DFT-HSE06 predicts that I₆KMnSnTl (space group #146) has a V/N of 41.7 A^3/atom.
DFT-PBEsol gives AuS₃SrY (space group #12) a ρ of 5.829 g/cm^3, a ⟨d_NN⟩ of 2.649 Å, a unit-cell edge length a of 17.38 Å, a b-axis lattice constant of 3.899 Å, a cell length c of 8.075 Å and a lattice angle β of the conventional cell of 101.9 deg.
LDA (VWN) gives Os₂Pu (space group #227) a N(E) within ~0.2 eV of E_F of 2.186 states/eV per atom, a spin polarization ratio near the Fermi energy of 75.28 % and a largest single-site spin moment (m_max) of 4.444 μ_B.
mBEEF predicts that Cs3ErV2O8 (space group P-3m1) has a magnetization M of 0.21 μB per atom.
DFT-r2SCAN predicts that Co₂Hf₃Ta₂ (space group #12) (remark: doubtful: it includes the strain energy of another functional's geometry) has a ΔH_f of -0.09 eV/atom.
v2-sregTM predicts that Ti2InN (space group P63/mmc) (-1.6% uniaxial strain along [1-100]) has a N(E) within ~0.2 eV of E_F of 0.512 states/eV per atom.
vdW-DF predicts that Cd₄STe₄Zn (space group #8) has a V/N of 34.7 A^3/atom.
SCAN+rVV10 gives AuCuFe2O4 (space group P-6m2) (+2.4% biaxial strain in the (0001) plane) a N(E) within ~0.2 eV of E_F of 0.391 states/eV per atom, a spin polarization ratio near the Fermi energy of -70.85 %, a largest single-site spin moment (m_max) of 4.113 μ_B, an energy relative to the unstrained structure of 7.886 meV atom⁻¹ and an average in-plane stress (σ_xx + σ_yy)/2 (tensile > 0) of 5.060 GPa.